r²SCAN+rVV10 predicts that reconstructed bare β-Si3N4(0001) after substitution of Br for N (4.0 N sites per nm², 3 Br per site) (1.50 nm² supercell) (remark: a rebuilt layer, which a real surface needn't reach; from a provisional projection) has a mean Br-Si ICOHP (added Br bonded to 1 Si) of -6.87 eV and a mean Br-Si bond order ICOBI (added Br bonded to 1 Si) of 0.90.